Computed values

Task: estimate the vdW-DF2 result for a (100)-oriented surface of Ru₂Si₂Zr (I4/mmm, tetragonal) (thickness t = 8.1 Å).
Answer: E_vac − EF 5.00 eV

Q: What does DFT-PBEsol give for a (110)-oriented surface of CrEuO₄ (I4₁/amd, tetragonal) (thickness t = 5.2 Å)?
A: The E_vac − EF is 4.67 eV.

Q: What does DFT-r2SCAN give for the (110) surface of Co3PdNi2 (P4/mmm) (7.1 Å film)?
A: The E_vac − EF is 4.64 eV.

Task: estimate the DFT-r2SCAN result for a (101)-oriented surface of AgBa₅Zn₄ (P4/mmm, tetragonal) (thickness t = 11.8 Å).
Answer: E_vac − EF 2.74 eV

Task: estimate the r2SCAN+SOC result for a (100)-oriented surface of Au₂Zr (I4/mmm, tetragonal) (thickness t = 5.3 Å).
Answer: E_vac − EF 4.23 eV

Task: estimate the DFT-HSE06 result for a (100)-oriented surface of Pd₂Si₂Sr (I4/mmm, tetragonal) (thickness t = 8.5 Å).
Answer: E_vac − EF 3.75 eV

Q: What does r2SCAN+SOC give for a (001)-oriented surface of Nb₂Sn (I4/mmm, tetragonal) (thickness t = 18.1 Å)?
A: The E_vac − EF is 3.62 eV.

Task: estimate the DFT-r2SCAN result for a (100)-oriented surface of Ge₂RuZr₂ (P4/mbm, tetragonal) (thickness t = 6.4 Å).
Answer: E_vac − EF 4.01 eV

Q: What does DFT-r2SCAN give for the (100) surface of ScZrIn (I4mm) (8.2 Å film)?
A: The E_vac − EF is 3.04 eV.

Task: estimate the DFT-PBEsol result for the (010) surface of Hf3Ni2Si4 (C2/m) (7.8 Å film).
Answer: E_vac − EF 4.49 eV

Task: estimate the optB86b-vdW result for a (100)-oriented surface of SnTe₅ (P2/m, monoclinic) (thickness t = 11.0 Å).
Answer: E_vac − EF 5.27 eV

Q: What does DFT-PBEsol give for the (11-20) surface of Hf4Sb2AsP (P-3m1) (5.7 Å film)?
A: The E_vac − EF is 4.15 eV.

Q: What does DFT-HSE06 give for a (110)-oriented surface of AlPdRhZn (P4mm, tetragonal) (thickness t = 8.5 Å)?
A: The E_vac − EF is 4.74 eV.

Task: estimate the DFT-r2SCAN result for a (100)-oriented surface of SiTaZr (P4/nmm, tetragonal) (thickness t = 9.5 Å).
Answer: E_vac − EF 4.04 eV

Q: What does DFT-HSE06 give for a (100)-oriented surface of CaCuRuSi₂ (I-4m2, tetragonal) (thickness t = 6.0 Å)?
A: The E_vac − EF is 3.94 eV.

Task: estimate the DFT-HSE06 result for a (11-20)-oriented surface of In₂IrMg₄Pt (P-6m2, hexagonal) (thickness t = 11.5 Å).
Answer: E_vac − EF 4.23 eV